Computed values

formula  symmetry  case  observed  functional  remark  result
half-Heusler NiMnSb  -  -  ordered moment = 3.85 μB (half-Heusler, for Mn, spin moment only, XMCD sum rules)  DFT-LDA  -  electronic density of states near the Fermi level (within about 0.2 eV) 0.259 states/eV per atom; Fermi-surface average of v$_{F}$ 7.734 10⁵ m/s; spin polarisation near the Fermi level 82.72 %; largest single-site spin moment (m$_{max}$) 3.694 μB
BaAl$_{2}$Ti$_{2}$O$_{8}$  P$\bar{3}$  Si-for-Al substitution ($\mathrm{Si_{Al}}$), 1/4 substitution  -  r²SCAN  -  net spin magnetic moment per cell 1 μB; largest single-site spin moment (m$_{max}$) 0.573 μB
Hf$_{4}$NiSn  P4/mcc  (1 0 1) slab, 8.4 Å thin film  -  optB86b-vdW  -  electronic density of states near the Fermi level (within about 0.2 eV) 1.145 states/eV per atom
BaPdCuGa  R3m  (11$\bar{2}$0) slab, 6.6 Å thin film  -  r²SCAN  -  surface formation energy 0.82 J/m^2
Ca2Nb2O7  Fd-3m  Pt substituting for Nb, 1 in 8  -  r²SCAN  -  net spin magnetic moment per cell 1 μB; largest single-site spin moment (m$_{max}$) 0.183 μB
FeAl$_{5}$  Pmma  (0 0 1) slab, 13.9 Å thin film  -  HSE  -  electronic density of states near the Fermi level (within about 0.2 eV) 0.347 states/eV per atom
La$_{2}$Cu$_{3}$GaGe$_{4}$  P$\bar{4}$m2  In-for-Ge substitution ($\mathrm{In_{Ge}}$) (site 1 of 3), 1/16 substitution  -  GGA-PBEsol  -  substitution energy E$_{sub}$ 0.50 eV
AlB$_{2}$PAs$_{2}$  Imm2  neutral B on the As site ($\mathrm{B_{As}}$), supercell size: 30 atoms, reference: pure elements  -  WC  doubtful: it includes the strain energy of another functional's geometry  defect formation enthalpy ΔH$_{f}$ 2.55 eV
MoMnGaC  P$\bar{3}$m1  (11$\bar{2}$0) slab, 7.4 Å thin film  -  DFT-LDA  -  electronic density of states near the Fermi level (within about 0.2 eV) 0.620 states/eV per atom; spin polarisation near the Fermi level -14.44 %; largest single-site spin moment (m$_{max}$) 3.220 μB
TaNbWRu  F$\bar{4}$3m  (1 1 0) slab, 4.5 Å thin film  -  HSE  doubtful: it includes the strain energy of another functional's geometry  surface formation energy 2.99 J/m^2
HfPdAs  P$\bar{6}$2m  (10$\bar{1}$0) slab, 23.0 Å thin film  -  rev-vdW-DF2  -  electronic density of states near the Fermi level (within about 0.2 eV) 0.613 states/eV per atom
BaPbHf$_{2}$O$_{6}$  Fm$\bar{3}$m  -  -  HSE  -  cell parameter a 8.307 angstrom; ρ 9.239 g/cc; ⟨d$_{NN}$⟩ 2.249 angstrom; average bond length from Hf to its 6 closest atoms 2.077 angstrom